First-principles data

r²SCAN predicts that Si on Rh's site at the top of the slip by 1/6[11-2] on (111) in Rh in Fm-3m (remark: not checked against measurements) has a ΔE_seg (site adjacent to the fault plane, nearest position, negative = segregation favored) of -0.126 eV and a change in fault energy per 1% of sites, estimated for a dilute random solid solution of -9.8 mJ/m². r²SCAN gives N on Si's site at the coherent twin boundary on (111) in SiC in F-43m (a rotation twin, charge +1) (remark: not checked against measurements) a dopant segregation energy at the site closest to the fault plane, taken from the side of the polar fault with the lower dopant energy, negative values meaning segregation is favored of 0.142 eV and a minimum segregation energy over sites near the planar fault, for the side of the polar fault on which the defect has the lower energy, negative if bound to the fault of 0.004 eV. rev-vdW-DF2 predicts that the Al_Ti defect 0.2 Å beneath the Si/Ti-terminated (0001) surface of Ti5Si3 (remark: this method missed its lab check on pure metals; reference state: run without spin, though it may be magnetic) has a segregation energy relative to the equivalent site 5.1 Å below the surface (negative if this site is favored) of -1.15 eV. HSE06 on r2SCAN geometries (VASP) predicts that Se on Ge's site at the I3 (T2) stacking fault on (0001) in Ge in P63/mmc (charge 0) (remark: not checked against measurements) has a ΔE_seg (site adjacent to the fault plane, nearest position, negative = segregation favored) of 0.111 eV and an E_seg at the most stable site near the fault, negative for binding of 0.040 eV.